{"formula": "amorphous Al₂O₃ with 7.2 OH per 100 Å² of surface", "case": "reaction MoCl5 → MoCl4* + Cl* at a full inhibitor layer of hexafluoroacetylacetone (enol) (bound by Hhfac + OH* → C5HO2F6* + H2O; 2.7 per nm²), cell footprint 1.11 nm²", "xc": "r2SCAN+rVV10", "remark": "an unconfirmed saddle; one patch of a glass that a learned potential made; the slab has a lower form", "Bader charge on the reacting Al atom in the transition state [e]": 2.56, "Bader charge on the reacting O atom in the transition state [e]": -1.22, "Bader charge on the reacting Mo atom in the transition state [e]": 2.14, "Bader charge on the reacting Cl atom in the transition state [e]": -0.67}
{"formula": "defective α-AlF₃(01-12) surface with one AlF₃ added as an ad-unit", "case": "ligand transfer F* + SiCl3(CH3) → Cl* + SiFCl2(CH3), which hands Cl to the added Al atom (originally bonded to 5 F), simulation cell with a 1.92 nm² cross-section parallel to the surface", "xc": "r2SCAN+rVV10", "Bader charge on the reacting Al atom in the transition state [e]": 2.63, "Bader charge on the reacting F atom in the transition state [e]": -0.90, "Bader charge on the reacting Si atom in the transition state [e]": 2.99, "Bader charge on the reacting Cl atom in the transition state [e]": -0.76}